First-principles data

Si (space group Ia-3)
functional: HSE06 + SOC
intrinsic thermopower at 300 K with a scattering rate proportional to the density of states: -93 μV K⁻¹
intrinsic thermopower at 600 K with a scattering rate proportional to the density of states: -81 μV K⁻¹
intrinsic thermopower at 900 K with a scattering rate proportional to the density of states: -58 μV K⁻¹

ZrFeGe2 (space group P4/nmm)
functional: r²SCAN + SOC
orbital moment per Fe atom (M ∥ c): 0.062 Bohr magnetons
Zr orbital moment for magnetization along the a axis: 0.008 Bohr magnetons
Fe orbital moment for magnetization along the a axis: 0.070 Bohr magnetons

La3AuIn3 (space group C2/m)
functional: r2SCAN
principal component of the electric field gradient at the gold site: 17.9 ×10²¹ V/m²
EFG asymmetry parameter η at the Au site: 0.19
unsigned quadrupole coupling constant (QCC) of Au: 237 MHz
Au NQR frequency ν_NQR (highest line): 119 MHz

AgCuPS4 (space group I-4)
functional: r2SCAN
single-axis rms displacement u_rms (Ag, 298 K): 0.176 Å
single-axis rms displacement u_rms (Cu, 298 K): 0.134 Å
single-axis rms displacement u_rms (P, 298 K): 0.109 Å
single-axis rms displacement u_rms (S, 298 K): 0.133 Å

ordered Hf0.75Zr0.25O2 (space group P-1), Zr_i
functional: r²SCAN with HSE06 band edges
remark: further charges may be stable
(4+/3+) charge transition level below the CBM: 2.47 eV

Rb2RuF8 (space group C2/m)
functional: r2SCAN
net magnetization: 0.09 μB/atom

Ti2MnRh3 (space group P4/mmm)
functional: r²SCAN + SOC
orbital moment per Mn atom (M ∥ c): 0.012 Bohr magnetons
Mn orbital moment for magnetization along the a axis: 0.015 Bohr magnetons

BiGeTeO6 (space group P-31c)
functional: r2SCAN
ΔH_f: -1.27 eV per atom

RbHgScTe3 (space group Cmcm)
functional: r²SCAN+rVV10
unsigned quadrupole coupling constant (QCC) of Hg: 110 MHz
Hg NQR frequency ν_NQR (highest line): 61.2 MHz

tetragonal TaAs(001)/monoclinic MgMoO4(110) stack
functional: r²SCAN+rVV10
remark: this method failed a lab check: work of separation
work of separation (WoS): 0.35 J m⁻²

IrGe4 (space group Ccce)
functional: r2SCAN
energy of the lowest-lying plasmon: 18.35 eV
hyperbolic spectral bandwidth Δ(ħω): 0.00 eV

IrBe2 (space group Cmcm), 193Ir Mössbauer effect
functional: r2SCAN
iridium quadrupole splitting Δ: 2.52 mm/s
principal component of the electric field gradient at the iridium site: 14.4 ×10²¹ V/m²
EFG asymmetry parameter η at the Ir site: 0.93